Relaxed structures from a DFT study of a Si vacancy near the interface of SiO2 on 4H-SiC(11-20)

They can include metastable forms and reference structures, such as a clean host or a free molecule. Learned potentials proposed many of the starting structures, and made any amorphous part.

A periodic cell (C80H4O57Si105, charge +2), relaxed in r2SCAN:
246
Lattice="10.6618 0 0 0 10.0772 0 0.455 0.5969 26.1351" pbc="T T T"
C 8.093 2.121 0.524
Si 2.79 0.165 0.613
C 2.806 2.089 0.591
C 4.535 7.084 0.646
C 6.402 9.526 0.61
Si 8.103 0.22 0.708
Si 4.56 5.195 0.717
C 10.033 7.23 0.737
Si 6.329 7.63 0.658
Si 1.001 2.64 0.756
Si 6.318 2.731 0.771
C 0.92 4.537 0.787
C 6.327 4.602 0.825
Si 9.91 5.359 0.786
C 1.073 9.522 0.759
Si 1.161 7.676 0.88
Si 9.005 2.739 2.137
Si 0.108 0.18 2.223
Si 5.431 0.16 2.16
Si 3.682 2.679 2.187
C 3.671 4.562 2.249
C 7.25 7.117 2.229
Si 3.702 7.721 2.24
Si 9.027 7.78 2.229
C 3.658 9.626 2.198
C 8.995 9.667 2.233
C 5.448 2.049 2.27
C 0.103 2.064 2.261
C 9.012 4.63 2.28
Si 1.897 5.171 2.291
Si 7.233 5.233 2.318
C 1.964 7.042 2.373
Si 2.783 0.177 3.747
C 8.117 2.099 3.735
C 6.337 9.628 3.736
Si 8.108 0.206 3.759
C 2.779 2.07 3.755
Si 0.996 2.689 3.794
Si 6.334 2.693 3.794
C 1 4.571 3.832
C 6.333 4.583 3.841
Si 4.56 5.21 3.79
Si 9.893 5.224 3.813
C 4.59 7.11 3.78
C 9.895 7.125 3.791
Si 1.017 7.729 3.82
Si 6.358 7.743 3.763
C 1.009 9.619 3.773
Si 0.114 0.178 5.31
Si 5.444 0.181 5.289
C 0.111 2.069 5.341
C 5.447 2.075 5.346
Si 3.667 2.694 5.304
Si 8.999 2.704 5.299
C 3.672 4.584 5.344
Si 1.896 5.213 5.346
C 7.231 7.118 5.322
Si 3.678 7.735 5.306
Si 9.003 7.746 5.315
C 3.668 9.624 5.306
C 8.993 9.636 5.314
C 9.001 4.591 5.357
Si 7.225 5.222 5.361
C 1.901 7.108 5.358
Si 2.777 0.178 6.842
Si 8.104 0.185 6.845
Si 6.333 7.743 6.839
C 2.779 2.074 6.864
C 8.106 2.079 6.863
Si 0.999 2.694 6.872
Si 6.33 2.702 6.884
C 1.006 4.582 6.899
C 6.337 4.59 6.929
Si 4.56 5.217 6.877
Si 9.892 5.221 6.877
C 4.562 7.111 6.856
C 9.892 7.116 6.867
Si 1.007 7.736 6.869
C 0.998 9.624 6.867
C 6.326 9.634 6.854
Si 5.433 0.199 8.388
C 10.764 2.07 8.432
Si 3.66 2.696 8.403
Si 8.989 2.697 8.399
C 3.681 4.583 8.441
C 9 4.587 8.439
Si 1.903 5.213 8.418
C 1.897 7.108 8.415
C 7.224 7.122 8.389
Si 3.671 7.734 8.375
Si 9 7.742 8.383
C 3.662 9.624 8.398
C 8.987 9.629 8.403
Si 10.767 10.253 8.396
C 5.441 2.096 8.455
Si 7.23 5.232 8.458
C 2.764 2.053 9.949
Si 9.91 5.216 9.94
C 4.567 7.105 9.917
C 9.899 7.109 9.93
Si 1.008 7.728 9.931
Si 6.33 7.774 9.88
C 6.307 9.656 9.942
Si 2.762 10.237 9.928
Si 8.092 10.26 9.925
C 8.089 2.075 9.956
Si 0.988 2.68 9.967
Si 6.322 2.713 10.015
C 1.016 4.568 9.977
Si 4.575 5.214 9.975
C 0.984 9.618 9.955
C 6.356 4.611 10.105
C 7.267 7.211 11.392
Si 3.658 7.698 11.421
Si 9.036 7.766 11.436
C 10.731 2.068 11.549
Si 3.628 2.646 11.487
Si 8.958 2.682 11.473
C 3.689 4.528 11.521
C 9.022 4.569 11.526
Si 1.915 5.189 11.497
C 1.892 7.079 11.474
C 3.644 9.586 11.483
C 8.98 9.642 11.486
Si 10.757 10.248 11.489
Si 5.4 10.261 11.484
C 5.417 2.097 11.589
Si 7.336 5.383 11.583
Si 10.009 5.185 12.94
C 4.591 6.984 12.894
Si 6.302 7.748 12.875
C 2.696 1.967 12.971
C 8.012 2.087 13.031
C 9.921 7.035 12.99
Si 1.044 7.697 13.023
C 0.949 9.566 13.035
C 6.254 9.612 13.02
Si 2.725 10.166 13.02
Si 8.031 10.205 13.01
Si 0.988 2.657 13.089
C 1.067 4.565 13.077
Si 4.427 5.124 13.117
Si 6.221 2.632 13.242
C 6.915 5.521 13.623
C 6.127 4.468 14.084
C 7.148 6.831 14.33
Si 8.973 2.652 14.432
Si 3.8 7.593 14.412
Si 8.905 7.559 14.432
Si 3.468 2.47 14.539
O 9.332 4.45 14.455
C 2.019 7.129 14.549
C 3.675 9.425 14.517
C 8.893 9.435 14.48
Si 10.631 10.102 14.537
C 10.662 1.943 14.624
Si 1.914 5.263 14.643
Si 5.407 10.084 14.648
C 5.278 1.891 14.714
C 3.555 4.389 14.66
H 8.421 9.776 15.409
H 2.755 1.978 15.73
O 4.715 7.049 15.704
Si 5.071 4.231 15.756
O 9.534 6.769 15.762
O 6.21 9.193 15.783
O 3.027 9.379 15.847
O 8.33 2.418 15.901
O 0.891 4.986 15.88
Si 9.978 5.239 15.934
O 0.501 9.36 15.884
O 10.879 2.35 16.043
O 5.452 2.624 15.965
Si 6.261 7.552 15.953
Si 1.743 8.321 15.994
Si 9.548 2.743 16.968
O 9.415 4.377 17.147
O 4.962 4.766 17.271
O 1.627 7.482 17.343
O 6.997 7.238 17.361
O 9.469 2.03 18.352
Si 4.759 4.335 18.851
Si 1.709 7.762 18.945
Si 7.189 7.962 18.86
O 8.586 8.799 18.899
O 3.97 2.946 19.037
O 5.846 8.84 18.98
O 3.228 8.209 19.181
O 0.562 8.837 19.283
O 6.249 4.214 19.43
O 4.066 0.479 19.512
O 3.9 5.44 19.651
O 1.475 6.412 19.795
Si 4.463 9.04 19.792
Si 9.335 2.066 19.978
Si 9.792 9.139 19.965
Si 3.444 1.821 20.08
O 7.264 6.987 20.127
O 1.827 1.877 20.15
O 9.729 0.595 20.425
O 7.823 2.384 20.385
O 10.318 3.156 20.631
Si 2.63 5.657 20.66
Si 6.96 3.678 20.787
Si 1.147 2.908 21.212
O 1.994 4.286 21.2
O 4.65 8.641 21.344
O 7.859 4.862 21.384
O 9.682 8.355 21.358
O 3.829 1.929 21.642
Si 7.246 6.332 21.617
O 5.889 3.349 21.915
O 3.127 6.554 21.911
O 5.72 6.367 22.157
Si 4.463 7.371 22.344
Si 5.016 2.241 22.675
O 1.095 2.332 22.733
O 8.136 7.003 22.778
Si 8.995 8.365 22.821
O 5.88 0.923 22.968
O 7.988 9.589 23.112
Si 7.171 0.66 23.913
O 8.051 2.025 23.934
O 4.38 7.905 23.866
O 10.156 8.316 23.948
O 10.03 3.737 24
O 4.461 2.842 24.051
Si 0.865 3.14 24.125
O 2.208 4.06 24.336
O 7.584 4.561 24.442
Si 8.639 3.301 24.737
Si 3.613 3.674 25.124
Si 3.948 8.353 25.354
Si 10.297 8.992 25.402
O 6.457 10.457 25.372
O 4.318 5.09 25.531
Si 7.765 5.793 25.511
O 7.452 7.418 25.475
O 0.96 9.966 25.534
O 3.856 9.992 25.477
O 9.137 10.118 25.527
O 0.761 2.464 25.607
O 9.377 5.632 25.683
O 2.462 7.745 25.698
H 5.994 2.879 25.75
H 1.9 5.536 26.051

A periodic cell (C80H4O57Si105, charge +2), relaxed in r2SCAN:
246
Lattice="10.6618 0 0 0 10.0772 0 0.455 0.5969 26.1351" pbc="T T T"
C 8.093 2.118 0.519
Si 2.792 0.165 0.618
C 2.809 2.086 0.587
C 6.406 9.523 0.608
Si 8.106 0.217 0.707
Si 4.561 5.193 0.711
C 4.54 7.082 0.655
C 10.038 7.227 0.74
Si 6.331 7.628 0.656
Si 1.005 2.638 0.759
Si 6.318 2.728 0.759
C 0.92 4.535 0.78
C 6.326 4.599 0.812
Si 9.911 5.357 0.778
C 1.077 9.52 0.762
Si 1.165 7.674 0.883
Si 9.006 2.733 2.128
Si 0.111 0.176 2.221
Si 5.434 0.153 2.154
Si 3.683 2.673 2.178
C 3.671 4.556 2.238
C 7.255 7.111 2.224
Si 3.705 7.716 2.243
Si 9.032 7.775 2.228
C 3.662 9.62 2.198
C 8.998 9.662 2.23
C 5.448 2.041 2.256
C 0.104 2.059 2.259
C 9.013 4.624 2.268
Si 1.898 5.165 2.283
Si 7.235 5.227 2.301
C 1.969 7.035 2.374
Si 2.785 0.168 3.742
C 2.778 2.06 3.742
C 8.118 2.09 3.724
C 6.342 9.617 3.728
Si 8.112 0.197 3.753
Si 0.996 2.681 3.787
Si 6.336 2.683 3.775
C 1 4.563 3.821
C 6.332 4.573 3.815
Si 4.561 5.201 3.774
Si 9.894 5.215 3.8
C 4.595 7.1 3.778
C 9.899 7.116 3.788
Si 1.02 7.721 3.818
Si 6.363 7.734 3.758
C 1.012 9.611 3.77
Si 0.117 0.168 5.304
Si 5.447 0.165 5.278
C 0.11 2.058 5.33
C 5.445 2.058 5.319
Si 3.666 2.681 5.286
Si 9 2.692 5.286
C 3.668 4.571 5.32
C 9 4.58 5.338
Si 1.895 5.203 5.333
Si 7.226 5.208 5.327
C 7.236 7.103 5.318
Si 3.682 7.723 5.302
Si 9.007 7.735 5.312
C 3.672 9.611 5.3
C 8.997 9.625 5.308
C 1.904 7.098 5.355
Si 2.78 0.163 6.833
Si 8.11 0.171 6.837
C 2.775 2.057 6.842
C 8.106 2.066 6.847
Si 6.329 2.679 6.847
Si 4.555 5.202 6.845
Si 6.34 7.726 6.837
C 6.334 9.612 6.842
Si 0.997 2.683 6.858
C 1.001 4.572 6.88
C 6.33 4.57 6.872
Si 9.892 5.21 6.856
C 4.567 7.096 6.851
C 9.896 7.105 6.866
Si 1.011 7.726 6.866
C 1.002 9.614 6.861
C 5.434 2.053 8.4
C 10.764 2.063 8.418
Si 3.653 2.673 8.374
Si 8.991 2.685 8.383
C 3.662 4.563 8.395
C 8.998 4.576 8.411
Si 1.889 5.204 8.4
Si 7.23 5.208 8.375
C 1.901 7.099 8.412
C 7.234 7.097 8.396
Si 3.676 7.718 8.372
Si 9.01 7.732 8.386
C 3.667 9.604 8.392
C 8.996 9.618 8.396
Si 5.44 10.235 8.374
Si 10.775 10.246 8.391
C 2.751 2.04 9.917
C 8.094 2.066 9.944
Si 6.316 2.658 9.927
C 6.321 4.553 9.942
Si 4.544 5.193 9.91
Si 9.896 5.218 9.92
C 4.577 7.082 9.913
C 9.908 7.109 9.942
Si 1.025 7.73 9.937
Si 6.341 7.723 9.907
C 6.332 9.606 9.938
Si 2.774 10.224 9.924
Si 8.108 10.247 9.922
Si 0.98 2.682 9.953
C 1 4.573 9.964
C 0.994 9.618 9.952
Si 3.612 2.647 11.439
Si 7.272 5.229 11.356
Si 3.709 7.685 11.44
C 5.394 2.035 11.481
C 10.738 2.087 11.538
Si 8.971 2.691 11.476
C 3.659 4.53 11.454
C 8.998 4.581 11.506
Si 1.89 5.212 11.489
C 1.929 7.101 11.482
C 7.277 7.084 11.466
Si 9.056 7.758 11.47
C 3.668 9.579 11.489
C 8.984 9.643 11.483
Si 5.431 10.204 11.474
Si 10.772 10.265 11.487
C 4.691 6.952 12.932
C 2.7 2.035 12.959
C 8.002 2.122 13.022
Si 6.22 2.679 13.005
Si 4.583 5.067 12.962
Si 9.906 5.298 13.003
C 9.963 7.159 13.018
Si 6.408 7.657 12.993
Si 1.088 7.767 13.023
C 0.985 9.641 13.037
C 6.316 9.569 13.029
Si 2.757 10.224 13.018
Si 8.061 10.245 13.013
Si 0.968 2.737 13.087
C 1.033 4.636 13.08
Si 3.878 7.637 14.429
Si 3.529 2.579 14.489
Si 8.848 2.824 14.496
C 8.846 4.787 14.52
C 2.083 7.212 14.548
C 3.742 9.495 14.503
C 8.963 9.587 14.506
Si 10.676 10.264 14.533
C 5.328 2.045 14.604
C 10.616 2.112 14.607
C 3.751 4.482 14.592
Si 1.978 5.345 14.598
C 7.361 6.995 14.602
Si 9.081 7.743 14.556
Si 5.467 10.187 14.607
C 7.569 5.536 14.787
O 6.627 4.877 15.398
H 8.487 9.96 15.421
H 2.837 2.106 15.704
O 4.804 7.19 15.747
O 0.932 5.042 15.812
O 3.111 9.438 15.837
O 6.237 9.403 15.84
O 5.52 2.721 15.882
Si 5.093 4.322 15.906
O 9.79 7.011 15.889
O 0.6 9.524 15.863
O 8.369 2.424 16.016
O 10.923 2.466 16.016
Si 10.024 5.4 15.987
Si 6.313 7.774 16.047
Si 1.79 8.423 15.987
Si 9.626 2.845 16.993
O 9.558 4.483 17.231
O 1.658 7.598 17.346
O 4.728 4.767 17.381
O 6.997 7.397 17.454
O 9.614 2.107 18.377
Si 4.689 4.337 18.963
Si 1.756 7.804 18.957
Si 7.218 8.082 18.954
O 8.641 8.865 18.963
O 3.968 2.922 19.149
O 5.898 8.997 19.102
O 3.315 8.134 19.185
O 0.643 8.907 19.345
O 6.226 4.264 19.41
O 3.903 0.447 19.542
O 3.869 5.423 19.804
O 1.471 6.455 19.802
Si 4.459 9.063 19.837
Si 9.354 2.116 19.98
Si 9.859 9.2 20.014
Si 3.372 1.806 20.153
O 1.766 1.954 20.192
O 7.264 7.051 20.173
O 7.814 2.414 20.304
O 9.756 0.656 20.469
O 10.259 3.222 20.718
Si 6.94 3.686 20.75
Si 2.57 5.702 20.743
Si 1.09 2.962 21.273
O 1.91 4.354 21.306
O 7.813 4.867 21.389
O 9.728 8.387 21.388
O 4.629 8.672 21.391
Si 7.227 6.345 21.637
O 3.773 1.864 21.711
O 5.842 3.306 21.838
O 3.076 6.616 21.979
O 5.698 6.382 22.172
Si 4.448 7.392 22.375
Si 5.005 2.223 22.675
O 1.073 2.319 22.765
O 8.146 7.002 22.782
Si 9.007 8.365 22.832
O 5.889 0.921 22.971
O 7.996 9.585 23.119
Si 7.181 0.659 23.913
O 8.06 2.026 23.925
O 4.41 7.915 23.898
O 4.49 2.864 24.048
O 10.034 3.752 24.019
O 10.161 8.301 23.965
Si 0.86 3.137 24.148
O 2.21 4.047 24.345
O 7.584 4.56 24.433
Si 8.639 3.302 24.735
Si 3.62 3.672 25.123
Si 3.955 8.358 25.372
Si 10.302 8.989 25.41
O 6.465 10.462 25.373
O 4.315 5.094 25.527
Si 7.763 5.795 25.5
O 7.447 7.419 25.469
O 0.966 9.963 25.537
O 3.863 9.996 25.483
O 9.143 10.117 25.526
O 0.754 2.456 25.623
H 5.999 2.878 25.737
O 9.374 5.642 25.676
O 2.468 7.746 25.703
H 1.902 5.53 26.045

A periodic cell (C80H4O57Si105, charge +3, net moment 1 μB), relaxed in r2SCAN:
246
Lattice="10.6618 0 0 0 10.0772 0 0.455 0.5969 26.1351" pbc="T T T"
C 8.091 2.125 0.522
Si 2.825 0.196 0.6
C 2.811 2.104 0.585
C 4.532 7.089 0.637
C 6.413 9.524 0.598
Si 8.103 0.234 0.712
Si 1.002 2.633 0.738
Si 4.561 5.197 0.709
C 10.019 7.225 0.741
Si 6.329 7.63 0.655
C 1.064 9.569 0.715
Si 6.314 2.735 0.763
C 0.914 4.536 0.78
C 6.325 4.606 0.817
Si 9.895 5.335 0.791
Si 1.139 7.603 0.876
Si 8.995 2.727 2.135
Si 5.439 0.164 2.158
C 0.11 2.046 2.246
Si 3.683 2.685 2.189
C 3.67 4.573 2.243
C 7.243 7.112 2.228
Si 3.712 7.728 2.234
C 3.657 9.63 2.186
C 8.987 9.659 2.238
Si 0.083 0.161 2.271
C 5.448 2.053 2.265
C 9.009 4.62 2.28
Si 1.893 5.16 2.288
Si 7.224 5.226 2.317
Si 9.009 7.773 2.25
C 1.964 7.06 2.371
Si 2.789 0.181 3.75
C 8.118 2.095 3.733
C 6.333 9.626 3.733
Si 8.101 0.204 3.774
C 2.782 2.072 3.751
Si 1.002 2.682 3.796
Si 6.332 2.692 3.797
C 0.998 4.571 3.825
C 6.33 4.582 3.838
Si 4.559 5.212 3.794
Si 9.887 5.216 3.82
C 4.585 7.112 3.775
C 9.892 7.12 3.79
Si 1.01 7.726 3.837
Si 6.354 7.741 3.77
C 1.01 9.614 3.776
Si 0.111 0.178 5.325
Si 5.443 0.181 5.297
C 0.112 2.068 5.336
C 5.448 2.074 5.344
Si 3.669 2.694 5.311
Si 8.997 2.702 5.306
C 3.671 4.584 5.341
C 7.227 7.116 5.321
Si 3.677 7.734 5.311
Si 8.998 7.742 5.326
C 3.666 9.624 5.301
C 8.991 9.633 5.315
C 8.998 4.588 5.356
Si 1.896 5.208 5.354
Si 7.221 5.22 5.366
C 1.899 7.104 5.357
Si 2.777 0.178 6.848
Si 6.331 7.741 6.846
Si 8.102 0.184 6.854
C 2.78 2.073 6.862
C 8.107 2.078 6.862
Si 1 2.693 6.878
Si 6.329 2.701 6.89
C 1.005 4.581 6.897
C 6.336 4.59 6.928
Si 4.559 5.216 6.883
Si 9.89 5.218 6.884
C 4.559 7.11 6.853
C 9.89 7.114 6.867
Si 1.005 7.734 6.876
C 0.998 9.623 6.867
C 6.325 9.633 6.853
Si 5.432 0.199 8.394
C 10.765 2.069 8.43
Si 3.66 2.695 8.409
Si 8.989 2.696 8.405
C 3.681 4.583 8.441
C 9 4.586 8.438
Si 1.903 5.212 8.424
C 1.896 7.107 8.414
C 7.222 7.121 8.388
Si 3.67 7.733 8.38
Si 8.998 7.741 8.39
C 3.661 9.623 8.396
C 8.986 9.628 8.404
Si 10.766 10.252 8.404
C 5.442 2.096 8.454
Si 7.229 5.231 8.465
C 2.764 2.052 9.948
Si 9.909 5.215 9.946
C 4.565 7.104 9.916
C 9.898 7.108 9.93
Si 1.007 7.727 9.936
Si 6.329 7.773 9.885
C 6.306 9.655 9.942
Si 2.762 10.237 9.933
Si 8.091 10.26 9.932
C 8.089 2.075 9.955
Si 0.988 2.679 9.973
Si 6.322 2.713 10.02
C 1.015 4.568 9.976
Si 4.575 5.214 9.98
C 0.984 9.617 9.955
C 6.357 4.611 10.104
C 7.266 7.211 11.392
Si 3.657 7.697 11.425
Si 9.036 7.765 11.441
C 10.732 2.067 11.548
Si 3.629 2.646 11.491
Si 8.958 2.682 11.476
C 3.689 4.528 11.521
C 9.022 4.569 11.527
Si 1.915 5.189 11.501
C 1.891 7.078 11.473
C 3.643 9.586 11.483
C 8.979 9.642 11.487
Si 10.756 10.247 11.493
Si 5.4 10.261 11.488
C 5.418 2.096 11.588
Si 7.337 5.384 11.588
Si 10.008 5.184 12.945
C 4.591 6.984 12.894
Si 6.302 7.748 12.878
C 2.697 1.966 12.972
C 8.013 2.087 13.031
C 9.92 7.035 12.991
Si 1.044 7.697 13.027
C 0.949 9.565 13.036
C 6.254 9.613 13.021
Si 2.725 10.166 13.024
Si 8.03 10.205 13.014
Si 0.989 2.657 13.092
C 1.067 4.565 13.077
Si 4.427 5.124 13.12
Si 6.222 2.632 13.246
C 6.915 5.521 13.624
C 6.127 4.467 14.083
C 7.148 6.83 14.33
Si 8.973 2.653 14.433
Si 3.8 7.593 14.414
Si 8.905 7.56 14.435
Si 3.468 2.469 14.542
O 9.331 4.45 14.455
C 2.018 7.128 14.549
C 3.676 9.425 14.518
C 8.893 9.435 14.482
Si 10.63 10.102 14.54
C 10.662 1.943 14.625
Si 1.914 5.263 14.646
C 5.279 1.891 14.716
C 3.555 4.389 14.661
Si 5.407 10.084 14.652
H 8.42 9.777 15.411
H 2.753 1.976 15.731
O 4.716 7.048 15.704
Si 5.073 4.232 15.756
O 9.534 6.768 15.764
O 6.211 9.191 15.784
O 3.027 9.378 15.848
O 8.328 2.418 15.9
O 0.891 4.986 15.882
Si 9.978 5.24 15.938
O 0.5 9.36 15.885
O 10.878 2.35 16.043
O 5.452 2.625 15.967
Si 6.262 7.551 15.955
Si 1.742 8.322 15.995
Si 9.546 2.741 16.967
O 9.414 4.375 17.15
O 4.97 4.773 17.27
O 1.627 7.482 17.344
O 6.999 7.238 17.363
O 9.464 2.024 18.35
Si 4.76 4.34 18.844
Si 1.715 7.767 18.942
Si 7.197 7.965 18.855
O 8.597 8.796 18.899
O 3.971 2.95 19.025
O 5.857 8.847 18.983
O 3.238 8.207 19.178
O 0.577 8.851 19.287
O 6.245 4.221 19.438
O 4.069 0.481 19.511
O 3.898 5.441 19.65
O 1.474 6.423 19.801
Si 4.47 9.042 19.784
Si 9.331 2.066 19.972
Si 9.803 9.146 19.958
Si 3.443 1.825 20.063
O 1.826 1.881 20.139
O 7.27 6.996 20.131
O 9.725 0.597 20.432
O 7.82 2.384 20.389
O 10.312 3.157 20.629
Si 2.628 5.66 20.654
Si 6.964 3.682 20.785
Si 1.145 2.913 21.194
O 1.988 4.291 21.201
O 4.655 8.643 21.341
O 7.865 4.863 21.388
O 9.697 8.362 21.357
O 3.826 1.944 21.628
Si 7.252 6.333 21.613
O 5.902 3.355 21.929
O 3.131 6.548 21.914
O 5.731 6.372 22.169
Si 4.467 7.369 22.329
Si 5.013 2.246 22.658
O 1.095 2.335 22.723
O 8.145 7.002 22.782
Si 8.999 8.364 22.805
O 5.87 0.921 22.96
O 8.002 9.588 23.131
Si 7.161 0.663 23.894
O 8.049 2.021 23.934
O 4.375 7.906 23.859
O 4.456 2.833 24.046
O 10.032 3.744 24.01
O 10.163 8.314 23.951
Si 0.868 3.146 24.105
O 2.203 4.073 24.337
O 7.584 4.561 24.439
Si 8.636 3.301 24.725
Si 3.616 3.684 25.104
Si 3.958 8.356 25.34
Si 10.253 8.952 25.411
O 6.463 10.45 25.364
O 4.315 5.099 25.523
Si 7.762 5.797 25.499
O 7.462 7.428 25.475
O 3.844 9.995 25.468
O 9.199 10.159 25.538
O 0.779 2.445 25.585
O 0.988 9.938 25.584
H 5.995 2.878 25.741
O 9.376 5.648 25.675
O 2.45 7.766 25.688
H 1.889 5.523 26.037

A periodic cell (C80H4O57Si105, charge +4), relaxed in r2SCAN:
246
Lattice="10.6618 0 0 0 10.0772 0 0.455 0.5969 26.1351" pbc="T T T"
C 8.08 2.136 0.518
Si 2.795 0.198 0.592
C 2.795 2.11 0.58
C 4.52 7.094 0.634
Si 6.313 7.624 0.645
C 6.395 9.533 0.583
Si 8.103 0.245 0.703
Si 0.986 2.648 0.726
Si 6.302 2.74 0.747
Si 4.545 5.203 0.695
C 10.018 7.235 0.735
C 1.055 9.545 0.732
C 0.906 4.547 0.777
C 6.313 4.611 0.807
Si 9.89 5.358 0.773
Si 1.141 7.652 0.879
Si 8.983 2.739 2.123
Si 5.425 0.174 2.158
C 0.097 2.066 2.248
Si 3.662 2.69 2.173
C 3.664 4.576 2.24
C 7.244 7.12 2.221
Si 3.701 7.727 2.227
Si 9.015 7.78 2.235
C 3.647 9.631 2.183
C 8.986 9.671 2.231
Si 0.09 0.182 2.251
C 5.437 2.059 2.261
C 9.005 4.633 2.272
Si 1.877 5.172 2.282
Si 7.212 5.232 2.304
C 1.961 7.055 2.373
C 2.777 2.076 3.75
C 8.113 2.102 3.729
C 6.33 9.629 3.72
Si 2.789 0.185 3.755
Si 8.104 0.212 3.771
Si 0.989 2.692 3.788
Si 6.321 2.698 3.789
C 0.997 4.574 3.826
C 6.33 4.586 3.832
Si 4.547 5.215 3.787
Si 9.879 5.224 3.813
C 4.583 7.112 3.772
C 9.89 7.126 3.785
Si 1.014 7.728 3.834
Si 6.353 7.741 3.765
C 1.008 9.621 3.766
Si 0.114 0.183 5.33
Si 5.444 0.183 5.304
C 0.111 2.069 5.337
C 5.448 2.074 5.342
Si 3.663 2.699 5.307
Si 8.992 2.708 5.301
C 3.673 4.585 5.34
C 7.228 7.117 5.317
Si 3.679 7.734 5.314
Si 9.002 7.743 5.326
C 3.669 9.624 5.302
C 8.992 9.634 5.309
C 9 4.591 5.354
Si 1.892 5.213 5.353
Si 7.217 5.223 5.364
C 1.901 7.107 5.358
C 6.33 9.632 6.85
Si 2.782 0.178 6.858
Si 8.108 0.185 6.863
C 2.784 2.072 6.862
C 8.111 2.077 6.861
Si 1.001 2.696 6.879
Si 6.33 2.704 6.89
C 1.009 4.582 6.897
C 6.341 4.59 6.926
Si 4.559 5.217 6.885
Si 9.89 5.221 6.886
C 4.563 7.11 6.854
C 9.892 7.115 6.866
Si 1.01 7.733 6.882
Si 6.336 7.74 6.85
C 1.001 9.623 6.864
Si 5.438 0.199 8.403
C 10.771 2.068 8.431
Si 3.665 2.697 8.412
Si 8.995 2.699 8.408
C 3.687 4.582 8.441
C 9.005 4.587 8.439
Si 1.906 5.212 8.43
C 1.9 7.106 8.416
C 7.227 7.12 8.389
Si 3.675 7.732 8.388
Si 9.004 7.739 8.396
C 3.667 9.622 8.398
C 8.992 9.626 8.403
Si 10.772 10.253 8.413
C 5.448 2.094 8.453
Si 7.232 5.231 8.47
C 2.772 2.051 9.949
C 4.571 7.103 9.918
C 9.903 7.107 9.931
Si 1.013 7.726 9.944
Si 6.335 7.772 9.892
C 6.313 9.654 9.943
Si 2.769 10.236 9.943
Si 8.098 10.259 9.94
C 8.097 2.074 9.955
Si 0.996 2.681 9.978
Si 6.33 2.714 10.024
C 1.022 4.567 9.978
Si 4.581 5.214 9.987
Si 9.915 5.215 9.952
C 0.991 9.616 9.956
C 6.364 4.611 10.104
C 7.273 7.209 11.394
Si 3.663 7.696 11.432
Si 9.043 7.764 11.449
C 10.74 2.066 11.549
Si 3.637 2.647 11.496
Si 8.967 2.682 11.481
C 3.696 4.528 11.524
C 9.03 4.568 11.528
Si 1.921 5.189 11.508
C 1.897 7.078 11.476
C 3.651 9.585 11.486
C 8.987 9.64 11.489
Si 10.763 10.247 11.501
Si 5.407 10.26 11.496
C 5.426 2.095 11.59
Si 7.344 5.383 11.594
C 4.598 6.983 12.897
Si 6.309 7.747 12.885
C 2.705 1.965 12.973
C 8.021 2.086 13.032
Si 10.015 5.183 12.953
C 9.927 7.035 12.994
Si 1.05 7.696 13.033
C 0.956 9.565 13.039
C 6.261 9.611 13.024
Si 2.732 10.166 13.031
Si 8.038 10.205 13.02
Si 0.996 2.658 13.099
C 1.075 4.565 13.08
Si 4.434 5.123 13.128
Si 6.23 2.632 13.25
C 6.922 5.518 13.629
C 6.134 4.465 14.086
C 7.155 6.826 14.332
Si 8.98 2.655 14.438
Si 3.807 7.591 14.421
Si 8.913 7.559 14.442
Si 3.474 2.469 14.547
O 9.337 4.45 14.455
C 3.682 9.425 14.525
C 8.9 9.435 14.486
Si 10.637 10.103 14.546
C 10.668 1.943 14.63
C 2.026 7.128 14.552
C 5.286 1.887 14.724
C 3.561 4.387 14.665
Si 1.921 5.262 14.653
Si 5.418 10.08 14.66
H 8.428 9.777 15.415
H 2.757 1.97 15.733
O 4.723 7.042 15.706
Si 5.078 4.232 15.764
O 9.542 6.768 15.766
O 6.22 9.184 15.786
O 8.329 2.418 15.899
O 0.896 4.982 15.885
Si 9.984 5.239 15.949
O 0.509 9.36 15.888
O 3.036 9.376 15.851
O 10.879 2.349 16.047
O 5.461 2.622 15.965
Si 6.268 7.544 15.964
Si 1.748 8.32 16.002
Si 9.543 2.738 16.973
O 9.414 4.372 17.153
O 4.977 4.769 17.275
O 1.632 7.474 17.344
O 7.006 7.227 17.366
O 9.45 2.019 18.353
Si 4.761 4.33 18.851
Si 1.72 7.757 18.945
Si 7.2 7.959 18.86
O 8.601 8.787 18.895
O 3.966 2.942 19.016
O 5.861 8.842 18.979
O 3.244 8.192 19.176
O 0.582 8.842 19.286
O 6.246 4.201 19.444
O 4.065 0.471 19.504
O 3.904 5.43 19.661
O 1.477 6.411 19.8
Si 4.472 9.034 19.779
Si 9.328 2.055 19.977
Si 9.807 9.137 19.953
Si 3.439 1.816 20.053
O 1.822 1.874 20.134
O 7.269 6.992 20.138
O 9.73 0.588 20.432
O 7.82 2.368 20.41
O 10.309 3.151 20.628
Si 2.629 5.651 20.657
Si 6.964 3.671 20.793
Si 1.143 2.907 21.189
O 1.989 4.283 21.207
O 4.658 8.639 21.338
O 7.862 4.855 21.395
O 9.693 8.348 21.35
O 3.824 1.938 21.619
Si 7.25 6.326 21.617
O 5.905 3.348 21.943
O 3.13 6.543 21.917
O 5.731 6.369 22.18
Si 4.465 7.366 22.324
Si 5.002 2.241 22.653
O 1.09 2.329 22.721
O 8.145 6.992 22.791
Si 9 8.354 22.797
O 5.853 0.913 22.972
O 7.997 9.58 23.121
Si 7.16 0.654 23.874
O 8.039 2.014 23.942
O 4.371 7.91 23.857
O 10.16 8.317 23.945
O 4.44 2.826 24.046
O 10.019 3.748 23.995
Si 0.855 3.146 24.093
O 2.185 4.078 24.337
O 7.565 4.559 24.434
Si 8.626 3.306 24.706
Si 3.6 3.687 25.09
Si 3.939 8.364 25.327
Si 10.269 8.971 25.395
O 6.466 10.422 25.361
O 4.304 5.1 25.516
Si 7.752 5.803 25.48
O 7.445 7.431 25.469
O 3.837 10.004 25.468
O 9.161 10.138 25.538
O 0.753 2.463 25.586
O 0.953 9.98 25.569
H 5.979 2.865 25.735
O 9.362 5.649 25.669
O 2.442 7.772 25.693
H 1.883 5.542 26.037
